{"compound": "TiW3", "space_group": "R-3m", "system": "(0001) surface, 5.5 Å film", "method": "EAM (force field)", "surface energy [J m-2]": 2.8}
{"compound": "rhombohedral SnGe6Si", "space_group": "R3m", "system": "Sn_i×, supercell of 32 atoms", "method": "PBEsol", "D(E) averaged from about 0.4 eV below to about 0.4 eV above EF [states/eV per atom]": 0.173}
{"compound": "Y2Cu3Zn4Al", "space_group": "P-4m2", "system": "Ga substituting for Al, 1 in 4", "method": "r²SCAN+SOC", "D(E) averaged from about 0.4 eV below to about 0.4 eV above EF [states/eV per atom]": 0.506}
{"compound": "monoclinic BiSb7S12", "space_group": "Pm", "method": "r²SCAN+D3(BJ)", "average volume per atom [Å3/atom]": 25}
{"compound": "monoclinic La4AlSbSe2", "space_group": "P2/m", "method": "PBEsol", "D(E) averaged from about 0.4 eV below to about 0.4 eV above EF [states/eV per atom]": 0.598}
{"compound": "trigonal ZrNb3Al2C2", "space_group": "P3m1", "method": "PET-OMAD-S (machine-learned potential)", "lowest optical-branch frequency at the BZ center (negative for an imaginary mode) [cm-1]": 76.45}
{"compound": "orthorhombic CdTe", "space_group": "Pbca", "experiment": "CdTe (phase not stated): band gap = 1.5 eV (unstressed)", "method": "HISS+SOC", "calculated bandgap [eV]": 1.7}
{"compound": "monoclinic Ca5Ga2N4", "space_group": "P21/c", "system": "Sc_Ca (site 3 of 3), 1-in-20 replacement", "method": "PBEsol", "remark": "doubtful: the moment doesn't fit the electron count, so bands are partly filled on this k-mesh", "total magnetic moment per cell [μB]": 1.341, "maximum atom-resolved spin moment [μB]": 0.044}
{"compound": "C-type Lu2Si2O7", "system": "Ba_Lu, 1-in-6 replacement", "method": "MS0", "remark": "doubtful: it includes the strain energy of another functional's geometry", "ΔE_sub [eV]": 4.4}
{"compound": "trigonal Ga9NAs8", "space_group": "P31m", "system": "V_As× (site 1 of 3), supercell of 36 atoms", "method": "r2SCAN", "average displacement of first-nearest-neighbor atoms away from the defect site [Å]": -0.216, "maximum atomic displacement in the host lattice [Å]": 0.737}
{"compound": "Ga4P3Sb", "space_group": "I-42m", "system": "neutral Ga-on-P antisite (site 2 of 2), 32-atom cell", "method": "HSE06", "calculated largest energy gap near the Fermi level [eV]": 0.333, "calculated energy gap between occupied and unoccupied states [eV]": 0.000}
{"compound": "orthorhombic Pd8AuIn2", "space_group": "Immm", "system": "(001) face, 6.0 Å thick", "method": "r2SCAN", "WF [eV]": 4.7}